Computed values

| Formula | Space group | Case | Method | Result |
|---|---|---|---|---|
| Co3Cu2 | Cm | - | r²SCAN | a-axis lattice constant 9.293 angstrom; unit-cell parameter b 2.480 angstrom; c lattice constant 9.653 angstrom |
| CsGaSe2 | C2/c, No. 15 | Bi substitutional on Se, 1 in 16 | HSE | a-axis lattice constant 7.969 angstrom; unit-cell parameter b 12.82 angstrom; c lattice constant 6.258 angstrom; average distance from the impurity site to the 2 nearest atoms 2.731 angstrom; relative variation of the volume per atom 1.538 % |
| Mg2ScBiO6 | R3, No. 146 | Sn substitutional on Bi, 1 in 4 | r²SCAN | a-axis lattice constant 5.282 angstrom; c lattice constant 14.22 angstrom; average distance from the impurity site to the 6 nearest atoms 2.083 angstrom; relative variation of the volume per atom -0.614 % |
| CdAl2SnO6 | R3 | - | r²SCAN | a-axis lattice constant 5.139 angstrom; c lattice constant 13.45 angstrom |
| Zn3In2Ge3N8 | Cmm2 | - | r²SCAN | a-axis lattice constant 6.514 angstrom; unit-cell parameter b 6.595 angstrom; c lattice constant 9.376 angstrom |
| Co2Cu3 | C2/m, No. 12 | - | r²SCAN | a-axis lattice constant 4.346 angstrom; unit-cell parameter b 12.62 angstrom; c lattice constant 2.482 angstrom; mass per unit volume 9.166 g/cm^3; average nearest-neighbour interatomic distance 2.460 angstrom; average distance from Co to its 12 nearest neighbors 2.501 angstrom |
| CaCu3O4 | Cmmm, No. 65 | Y substitutional on Ca, 1 in 4 | r²SCAN | a-axis lattice constant 5.435 angstrom; unit-cell parameter b 10.85 angstrom; c lattice constant 3.244 angstrom; average distance from the impurity site to the 8 nearest atoms 2.420 angstrom; relative variation of the volume per atom -0.421 % |
| Y8SiTe3Se3 | R-3m | Br substituting for Se, 1 in 6 | r²SCAN | a-axis lattice constant 8.327 angstrom; c lattice constant 20.95 angstrom; average distance from the impurity site to the 6 nearest atoms 2.971 angstrom; relative variation of the volume per atom 0.281 % |